Simulation summary

We ran PET-OMat-S (machine-learned potential) on BiMnO3 (R3m) and found that its volume is 13 Å³ per atom.